{"formula": "hydroxylated α-cristobalite SiO2(101) (single silanols, 4.9 OH/nm²)", "case": "band of the bend of OH bonded to Si (mixed with the Si-O stretch of OH bonded to Si; motion of the slab's own bonds; 2 modes per cell) at the reacting site before the step O-H* + SiMe3(NC4H8) → O-SiMe2(NC4H8)* + CH4, lateral cell size 1.6 nm²", "xc": "PBEsol", "remark": "such values missed their lab check in r2SCAN+rVV10", "intensity-weighted mean harmonic frequency [1/cm]": 991}